DFT results

With a dielectric-dependent hybrid + spin-orbit coupling, we obtain for the β-(Al₀.₁₂₅Ga₀.₈₇₅)₂O₃/β-AlIn₀.₂₅Ga₀.₇₅O₃ interface on a (001) β-AlIn₀.₂₅Ga₀.₇₅O₃ substrate a conduction-band offset (β-AlIn0.25Ga0.75O3 minus β-(Al0.125Ga0.875)2O3) of 0.313 eV, a calculated band gap Eg of β-(Al0.125Ga0.875)2O3 of 5.30 eV and a calculated band gap Eg of β-AlIn₀.₂₅Ga₀.₇₅O₃ of 5.75 eV.